DFT results

We ran r2SCAN+rVV10 on an unsupported 6-cation-layer slab model of the rutile (P42/mnm) TiO2 (100) surface (2×2 cell, with 8 H2O taken up on each face per 54 Å² cell) (remark: not checked against measurements) and found that its surface stress along the cell's 5.90 Å edge (positive if tensile) is 0.60 N/m, its surface stress perpendicular to the cell's 5.90 Å edge (positive if tensile) is -0.82 N/m and its magnitude of the shear surface stress along the cell's 5.90 Å edge is 0.00 N/m.